Within rev-vdW-DF2, the Mo adatom on B-precovered Mo(110) (23.2 B/nm²) (surface cell area 1.12 nm²) is found to have a shortest adsorbate-to-substrate Mo–B bond distance of 2.14 angstrom and a nearest-neighbour distance from adsorbate Mo to surface Mo of 2.98 angstrom.